According to r2SCAN, ZnGeP2 (P-4m2) has a formation energy per atom of -0.26 eV atom⁻¹. Measurements on ZnGeP2 (I-42d) find a formation enthalpy of -96.7 kJ/mol.
According to r2SCAN, hafnium tantalum osmium nitride (Hf$_{3}$TaOs$_{2}$N) (No. 227) has a formation energy per atom of -1.03 eV atom⁻¹.
At the r2SCAN level, Nd$_{2}$Rh$_{2}$Al intermetallic (No. 43) shows a formation energy per atom of -0.82 eV atom⁻¹.
According to r²SCAN+rVV10, As$_{2}$TeS$_{2}$ (No. 14) has a formation energy per atom of -0.12 eV atom⁻¹.